Computed values

Task: estimate the r²SCAN result for a peroxy linkage formed by self-trapped holes (charge state +2) in an amorphous oxide of In and Zn in the atomic ratio 2:1 (mean over sites at the VBM, electron chemical potential at the CBM, referenced to the defect-free host film) (remark: a learned potential made the glass; not checked against measurements, and a related check on crystals missed).
Answer: formation energy (charge +2) 1.91 eV

Q: What does transition-state theory on ωB97M-V//r²SCAN+rVV10 give for the reaction O-Sn(NMe2)3* → O-Sn(NMe2)(NMeCH2)* + HNMe2 (hydrogen transfer between ligands; following O-H* + Sn(NMe2)4 → O-Sn(NMe2)3* + HNMe2; the grafted Sn is bonded to one O of the surface) on α-cristobalite SiO2(101) surface with a single-silanol density of 4.9 nm⁻² (surface cell area 1.63 nm²) (remark: not checked against measurements; a lower path may exist)?
A: The log10 of the rate constant of crossing the barrier in s⁻¹ (100 °C) is -14.9, the log10 of the rate constant of crossing the barrier in s⁻¹ (200 °C) is -9.1, the log10 of the rate constant of crossing the barrier in s⁻¹ (300 °C) is -5.4 and the log10 of the rate constant of crossing the barrier in s⁻¹ (400 °C) is -2.7.

Q: What does B3LYP-D4/C-PCM give for the third transition state in the aqueous cleavage of the Si-N bond of Si(NH2)3-NHSi(CH3)3 (a cluster model of SiCN) by water (3 further explicit waters, in pure water, associative path; at this point: H transfer)?
A: The Si-N distance (bond to the leaving group) is 2.010 Å and the magnitude of the imaginary frequency is 687 cm-1.

Task: estimate the HSE06 ΔSCF on r²SCAN geometries result for an O atom (neighbours Ga at 1.82 Å (which has 3 O), Ga at 1.94 Å (5 O), In at 2.08 Å (6 O); 2.68 Å from the defect) at interstitial H (charge -1; as H on metal; nearest metals Ga at 1.6 Å, Zn at 1.7 Å, In at 3.3 Å, Ga at 3.4 Å and In at 3.4 Å) in amorphous InGaZnO4 of low density (5.24 g/cm³) (remark: not checked against measurements; a learned potential made the glass; usually not the lowest form at this charge; without the cell's charged background, about 0.2 eV higher per unit of positive charge).
Answer: core-level O 1s binding-energy shift (relative to its element's mean in the defect-free film) -0.40 eV

Task: estimate the r²SCAN-D4//ωB97X-D3(BJ) result for the gas-phase ion-pair formation e⁻ + GeHMeCl2 → GeHMeCl⁺ + Cl⁻ + e⁻ (remark: not checked against measurements).
Answer: thermochemical threshold energy at 0 K 8.06 eV

Task: estimate the LDA on r²SCAN+rVV10 geometries result for w-Zn0.917Ca0.083O with a 180° domain wall on (11-20) (armchair polarity-inversion boundary, single sample of random alloy occupancy over 240 sites) (remark: not checked against measurements).
Answer: wall energy 191 mJ/m² and mean barrier for the wall to move one step, held flat 124 mJ/m²

Q: What does HSE06 on r²SCAN geometries give for an O atom (of a hydroxyl; neighbours Zn at 2.03 Å (which has 5 O), In at 2.15 Å (5 O), In at 2.30 Å (6 O); H at 0.966 Å; 0.97 Å from the defect) at an O vacancy holding two H (charge +2; as one H on metal and a hydroxyl; the missing O was bonded to 4 In and 1 Zn; nearest metals Zn at 2.0 Å, In at 2.3 Å, In at 2.6 Å, In at 2.7 Å and In at 2.8 Å) in indium zinc oxide (amorphous, 5 In per 1 Zn) (remark: such values missed their lab check; a learned potential made the glass)?
A: The quadrupole coupling C_Q of ¹⁷O is -6.14 MHz and the field-gradient asymmetry η is 0.42.

Q: What does LC-ωPBE-D3(BJ)/SMD//B3LYP-D4 give for the aqueous cleavage of the Al-O bond of Al(OH)2(H2O)-OSi(OH)3 (a cluster model of a silicate of Al) by water (helped by NH3) (microsolvated by 3 additional H2O, c(etchant) = 1 mol/L, bond hydrolysis) (remark: this method missed its lab check; the metal has fewer neighbors than in many solids, so may react far more easily than its film; the metal may hold too few waters; ωB97M-V's barriers on metals are below measured ones; forms with a further bridge, which can be much lower, were left out)?
A: The Gibbs energy barrier at 25 °C (largest rise from the reactants or any minimum reached first) is 81.4 kJ/mol and the log10 of the Eyring rate per bond in s⁻¹ (25 °C, 1 mol/L of etchant) is -1.5.

Q: What does r²SCAN+rVV10 give for a free-standing (100) film of 8 cation layers cut from tetragonal (P42/nmc) ZrO2 (indexed on a 3.6 × 3.6 × 5.2 Å cell, with 4 H2O taken up on each face per 37 Å² cell) (remark: not checked against measurements; some molecules are loosely bound and turn easily; sensitive to the arrangement of H; the k-mesh can miss a band edge)?
A: The electron affinity (from the bulk band edge, mean of both faces) is 2.83 eV.

Task: estimate the LAK ΔSCF on r²SCAN geometries result for the metal atom (of those within 4 Å) whose 1s level changes most at an O vacancy (charge +2) in amorphous In-Ga-Zn-O (In:Ga:Zn = 1:2:1) (remark: not checked against measurements; a learned potential made the glass; without the cell's charged background, about 0.2 eV higher per unit of positive charge; some sites include a lasting rearrangement of the glass).
Answer: core-level Zn 2p binding-energy shift (relative to its element's mean in the defect-free film, mean over 5 sites where that is Zn) 0.50 eV, core-level Zn 2p binding-energy shift (relative to its element's mean in the defect-free film, lowest of 5 sites where that is Zn) -0.26 eV and core-level Zn 2p binding-energy shift (relative to its element's mean in the defect-free film, highest of 5 sites where that is Zn) 0.95 eV

Q: What does r²SCAN+rVV10//rev-vdW-DF2 give for the dissociation of adsorbed Al(N(CH3)2)F2 into adsorbed AlF2 and adsorbed N(CH3)2 on Al/Ni-terminated NiAl(110) (remark: this method puts whole depositions too far uphill)?
A: The reaction energy (each species adsorbed separately) is 0.91 eV.

Task: estimate the r²SCAN+rVV10 result for w-Ga0.667Y0.333N with a 180° domain wall on (10-10) (zigzag inversion domain boundary (IDB*), single random configuration of 216 sites).
Answer: lattice constant a (of a single domain) 3.401 Å and lattice constant c (of a single domain) 5.280 Å

Task: estimate the TASK result for interstitial H near the interface of amorphous Al2O3 on amorphous InGa3Zn2O8 (2.6 Å into the amorphous Al2O3 from interface 1, bonded to 1 O at charge +1, bonded to 1 Al at charge -1) (remark: one site in one model; one charge is only metastable; the same calculation in HSE06 missed its lab check).
Answer: transition level above valence band of amorphous InGa3Zn2O8 (+1/0) 5.24 eV and transition level above valence band of amorphous InGa3Zn2O8 (+1/-1) 3.29 eV

Q: What does r²SCAN+rVV10//rev-vdW-DF2 give for chd adsorbed on Si-terminated tetragonal MoSi2(112) (chd: 1,3-cyclohexadiene) (remark: the same calculation in rev-vdW-DF2 missed its lab check on binding energies)?
A: The harmonic free energy of adsorption at 10 Pa (200 °C) is -0.71 eV, the harmonic free energy of adsorption at 10 Pa (300 °C) is -0.42 eV and the harmonic free energy of adsorption at 10 Pa (400 °C) is -0.13 eV.

Task: estimate the GGA-PBEsol result for randomly placed Pt atoms on Al sites in Al3Pt2 (P-3m1) (defect-to-lattice-site ratio 6.0:100, corresponding to 10% of the aluminum positions).
Answer: root-mean-square displacement of the atoms from their lattice sites 0.18 Å and largest principal strain against the perfect crystal at equal volume (in any cell, uncertain by up to 2 points) 0.8 %

Q: What does r²SCAN+rVV10 give for tetrakis(tert-butoxo)hafnium adsorbed on a full inhibitor layer of butanal (bound by butanal → C4H7O* + ½ H2; 3.8 per nm²) on bare Ru(0001) surface (1.57 nm² surface unit cell)?
A: The shortest distance from the molecule's Hf to an inhibitor's H is 3.04 Å, the height of the precursor's Hf above the undisturbed layer's top heavy atom is 2.8 Å and the net Bader charge of the adsorbed molecule is 0.02 e.

Task: estimate the GGA-PBEsol result for W at the coincidence interface of Rh(111) with Si-terminated 3C-SiC(111) (one solute atom per 0.75 nm², matched at 4:3 surface cells, rotated by 30°, SiC strained by 0.7% and 0.7%) (remark: the same calculation in r2SCAN missed its lab check; an idealized interface, with no sites tried inside the SiC; the conductor would break within itself first).
Answer: Rice-Wang change in the work of separation per solute atom (negative if embrittling) (solute on the Rh fracture surface) -0.28 eV

Task: estimate the r²SCAN ΔSCF on r²SCAN+rVV10 geometries result for a Si atom (in C4H13NSi2; bonded to N and 2 C, and to Ir of the surface; one of 2 alike) of reacted SiMe3(NHSiMe3) (split into C4H13NSi2 (on Ir) and 2 × CH3 (on Ir)) on pristine Ir(111) (adsorbed at a surface density of 0.98 × 10¹⁴ per cm²) (remark: not checked against measurements; other products may be lower).
Answer: core-level Si 2p3/2 binding-energy shift (relative to Si bonded to N and 3 C in gaseous SiMe3(NHSiMe3), after adding the adsorbate-free surface's work function) -0.05 eV, initial-state part of the Si 2p3/2 shift (relative to Si bonded to N and 3 C in gaseous SiMe3(NHSiMe3), after adding the adsorbate-free surface's work function) 2.37 eV and final-state (screening) part of the Si 2p3/2 shift (relative to Si bonded to N and 3 C in gaseous SiMe3(NHSiMe3), after adding the adsorbate-free surface's work function) -2.42 eV

Q: What does binary-encounter-Bethe (BEB) theory on Hartree-Fock orbitals with an ωB97M-V threshold give for gaseous InH2(AsH3) (name: (arsine)dihydridoindium) (remark: not checked against measurements)?
A: The total electron-impact ionization cross section at 8 eV is 0.359 Å², the total electron-impact ionization cross section at 10 eV is 0.871 Å², the total electron-impact ionization cross section at 12 eV is 1.65 Å², the total electron-impact ionization cross section at 15 eV is 3.01 Å², the total electron-impact ionization cross section at 20 eV is 5.52 Å² and the total electron-impact ionization cross section at 30 eV is 8.35 Å².

Task: estimate the GGA-PBEsol result for randomly placed interstitial C atoms in ScAl3 (Pm-3m) (12.0 defects per 100 lattice sites).
Answer: density 3.07 g/cm³ and volume change from the perfect crystal with as many sites (uncertain by 0.5 points or more) 5.0 %

Task: estimate the r²SCAN+rVV10 result for the etch step *WO2 + *F → WO2F(g) (the W is an adatom, and takes F from the terrace) on W(110) at a terrace loading of 8.0 F/nm² (surface unit cell of 1.13 nm²) (remark: not checked against measurements; a higher saddle may lie on the way; the open-shell product is less sure).
Answer: overall barrier (largest rise from any state to a later one, desorption included) 5.05 eV

Q: What does GGA-PBEsol give for the band of the Ge-Si stretch of Si bonded to three Cl and Ge (mixed with the skeletal bend at Si bonded to three Cl and Ge; symmetric Si-Cl stretch of Cl bonded to Si; one mode per cell) at the reacting site after the step SiCl2(g) + Cl* → SiCl3* (at a surface Ge atom next to Si) on Cl-covered Si(001)-2×1 (2.4 nm² cell) (remark: not checked against measurements; the product may have lower forms; rough, from few k-points)?
A: The infrared intensity (per cell, summed over both in-plane directions) is 3.3 km/mol.

Q: What does ωB97M-V/SMD//B3LYP-D4 give for the first transition state (TS1) along the pathway by which HF breaks the Si–Sn bond of SiF3-SnH3 (a cluster representing SiGeSn) in water (3 further explicit waters, etchant at 1 mol/L, associative path; at this point: Si-F forms and 2 H transfers)?
A: The Si-Sn Wiberg bond order (bond to the leaving group) is 0.91, the intrinsic atomic orbital charge on the central Si is 1.59 e, the intrinsic atomic orbital charge on the leaving Sn is 0.50 e and the Si-F Wiberg bond order (forming bond) is 0.14.

Q: What does HSE06 on r²SCAN geometries give for a Zn atom (bonded to 4 O; 3.17 Å from the defect) at interstitial H (charge -1; as a hydroxyl; nearest metals Ga at 2.3 Å, Zn at 2.3 Å, Zn at 2.4 Å, Zn at 2.6 Å and Zn at 2.7 Å) in gallium zinc oxide (amorphous, 1 Ga per 2 Zn) (remark: such values missed their lab check; a learned potential made the glass; metals trap two of the electrons, and in HSE06 such forms are almost never as stable as charge +1; includes a lasting rearrangement of the glass; the sign means little, as η is near 1)?
A: The quadrupole coupling C_Q of ⁶⁷Zn is 17.7 MHz.

Task: estimate the rev-vdW-DF2 on r²SCAN+rVV10 geometries result for single Ru atom on suspended graphene with a hexavacancy (one C6 ring missing) whose 6 rim atoms are each saturated with one F (remark: the same calculation in r2SCAN+rVV10 missed its lab check; the highest hop lies on one face, not in the crossing).
Answer: energy relative to the free atom (at the transition state for passing through) -0.71 eV and energy relative to an adatom on the pristine sheet (at the transition state for passing through) 1.11 eV

Q: What does r²SCAN ΔSCF on r²SCAN+rVV10 geometries give for a C atom (in C7H7O; bonded to 2 H, O and C) of reacted benzaldehyde (turned into C7H7O (with H from the slab, on Si)) on Si0.5Ge0.5(100)-(2×1):H with one H per dimer atom (adsorbed at a surface density of 0.82 × 10¹⁴ per cm²) (remark: its lab check passed, but had no case like this; one random arrangement of the alloy; other products may be lower)?
A: The core-level C 1s binding energy (from the vacuum level of the adsorbate-free surface, calibrated to one measured line) is 291.12 eV.

Q: What does r²SCAN ΔSCF on r²SCAN+rVV10 geometries give for a C atom (bonded to H and 2 C, and to 2 Mo of the surface) of intact adsorbed MgCp2 on half-monolayer (2×1) phase of O in triply coordinated sites on Mo(110) (adsorbed at a surface density of 0.89 × 10¹⁴ per cm²) (remark: not checked against measurements; partly dissociated, with a bond stretched by over 18%)?
A: The core-level C 1s binding-energy shift (relative to C bonded to H, 2 C and Mg in gaseous MgCp2, after adding the adsorbate-free surface's work function) is -0.80 eV, the initial-state part of the C 1s shift (relative to C bonded to H, 2 C and Mg in gaseous MgCp2, after adding the adsorbate-free surface's work function) is 1.67 eV and the final-state (screening) part of the C 1s shift (relative to C bonded to H, 2 C and Mg in gaseous MgCp2, after adding the adsorbate-free surface's work function) is -2.47 eV.

Q: What does optB88-vdW//rev-vdW-DF2 give for the (210) facet of AlMo3 (Pm-3n) (outer planes as cut: Mo/Al/Mo/AlMo4 at depths of 0.0/0.6/1.1/1.7 Å) (remark: not checked against measurements)?
A: The surface energy (at mid-range chemical potentials) is 2.87 J/m2.

Task: estimate the ωB97X-D3(BJ) result for the gas-phase reaction Si(CH3)2(N(CH3)2)2 + cyclo[OSiH2OSiH2] → Si(CH3)2(N(CH3)2)(OSiH2OSiH2N(CH3)2) (second reactant: a molecular model of a siloxane ring of two Si; surface modeled: silica).
Answer: activation entropy at 298 K and 1 bar (from separated reactants, singlet path) -212.8 J/(mol K) and zero-point contribution to the activation enthalpy (from separated reactants, singlet path) 12.9 kJ/mol

Task: estimate the CCSD(T)//ωB97X-D3(BJ) result for the gas-phase dissociation SiCpMe → SiMe + Cp (remark: not checked against measurements).
Answer: bond dissociation energy at 0 K 3.02 eV

Q: What does r²SCAN give for polar orthorhombic (Pca21) HfO2 with Y on 12.5% of the cation sites, Si on 6.25% of the cation sites and compensating vacancies on 3.12% of the O sites (stress-free, one quasi-random Hf26Y4Si2O62 cell) (remark: not checked against measurements; the polar phase is strongly distorted)?
A: The mean optical permittivity is 4.41.

Q: What does rev-vdW-DF2 with HSE06 band edges give for a tungsten interstitial in wurtzite CdS (P63mc) (atoms exchanged with reservoirs of the pure elements) (remark: a lower state may be missing; an unsure finite-size correction; not checked against measurements)?
A: The formation energy with Fermi level in mid gap is 4.14 eV and the most stable charge with Fermi level in mid gap is 3 e.